{"formula": "bare (0001)-oriented Ru", "case": "band of the skeletal bend at CH2 bonded to C and two Ru (mixed with the symmetric Ru-C stretch of CH2 bonded to C and two Ru; one mode per cell) at the reacting site after the step Et* → CH2=CH2* + H* (earlier: Et is adsorbed alone), simulation cell of 1.0 nm²", "xc": "rev-vdW-DF2", "remark": "such values missed their lab check in r2SCAN+rVV10; the product may have lower forms", "ω_harm [1/cm]": 444}
{"formula": "H2/Ir(100) adsorption system", "xc": "optB88-vdW//rev-vdW-DF2", "remark": "the same calculation in rev-vdW-DF2 missed its lab check on binding energies; some starts fell apart, so it may be short-lived", "harmonic free energy of adsorption at 10 Pa and 200 °C [eV]": 0.64, "harmonic free energy of adsorption at 10 Pa and 300 °C [eV]": 0.77, "harmonic free energy of adsorption at 10 Pa and 400 °C [eV]": 0.91}
{"formula": "antipolar orthorhombic (Pbca) HfO2 doped with 12.5 cat.% Y, charge-compensated by oxygen vacancies on 3.12% of the O sites", "case": "in-plane lattice fixed to the polar phase's (111) plane at +2% biaxial strain, most stable orientation of this phase, one Hf28Y4O62 special quasirandom structure", "xc": "r²SCAN+rVV10", "remark": "not checked against measurements", "energy above the polar Pca2_1 film [meV per formula unit]": -13.0}
{"formula": "V on Si's site near the interface of nitrided SiO2 on the polar faces of 4H-SiC", "case": "3.1 Å into 4H-SiC from interface 1, Si face (0001) of 4H-SiC against nitrided SiO2", "xc": "HISS", "remark": "one site in one model", "+1/0 CTL referenced to the 4H-SiC VBM [eV]": 0.70, "0/-1 CTL referenced to the 4H-SiC VBM [eV]": 1.75}
{"formula": "acid attack by aqueous H3O⁺ on Si(OH)3-OH that hydrolyzes its Si-O bond", "case": "1 M etchant, 4 more waters treated explicitly, associative channel", "xc": "DLPNO-CCSD(T)/CBS//B3LYP-D4 plus ωB97M-V/SMD solvation", "remark": "this method missed its lab check; probably too high, as the hydronium must stay beside the bond", "Gibbs free energy of activation ΔG‡ at 25 °C for the greatest climb from the reactants or any previously reached minimum [kJ mol⁻¹]": 75.8, "base-10 logarithm of the per-bond Eyring rate in s⁻¹ at 25 °C and an etchant concentration of 1 mol L⁻¹": -0.5}
{"formula": "β-gallium oxide", "case": "nitrogen–silicon defect pair (N_O–Si_Ga), charge 0, at a 4-fold site of O and a 4-fold site of Ga, Cs symmetry, local vibrational mode: the highest of 4, shared by the defect's N and Si", "xc": "RPBE at r²SCAN's lattice", "remark": "its lab check passed, but had no case like this", "harmonic vibrational wavenumber [1/cm]": 928}
{"formula": "vacant Si site near the boundary between HfO2 and a Si(001) substrate", "case": "3.0 Å into the Si from interface 2, the lower (001) face of Si against HfO2, at a site bonded to 4 Si", "xc": "HSE06 hybrid DFT", "remark": "one site in one model; a broken-symmetry spin state", "net magnetic moment (spin only) in charge state 0 [Bohr magnetons]": 0.00, "shortest Si–Si internuclear distance across the vacancy with defect charge q = 0 [angstrom]": 2.61, "largest atomic Hirshfeld spin population, on Si, charge state 0 [Bohr magnetons]": -0.56}
{"formula": "3C-SiC (F-43m) with Mn on 3.12% of the C sites (1.5×10²¹ cm⁻³)", "case": "periodic array of neutral dopants, at the undoped r2SCAN lattice, site symmetry m, no spin-orbit coupling", "xc": "r2SCAN meta-GGA", "remark": "not checked against measurements; another form is close in energy, and other methods may prefer it; the valence band edge is ill-defined", "shift of the lowest minority-spin VBM-derived level upon doping [eV]": -0.371, "share of the valence-band-edge spectral weight in its lowest-energy split component (minority spin) [%]": 31, "minority-spin VB edge shift (doped − undoped), second-lowest split level [eV]": -0.276, "spectral weight of the second-lowest-energy component of the split valence band maximum in the minority-spin channel [%]": 24, "minority-spin ΔE of the third-lowest split VBM level relative to the undoped VBM [eV]": 0.301, "minority-spin spectral-weight fraction of the third-lowest VBM-derived level [%]": 16}